Calculated properties

crystal, space group, case, theory, result
Ti4CN, C2/m, "(100) surface, 8.9 Å film", LDA, workfunction 4.07 eV
hafnium zirconium sulfide (HfZrS₄), C2/m, "freestanding sheet, 4 layers", HSE06@PBE, calculated band gap 1.89 eV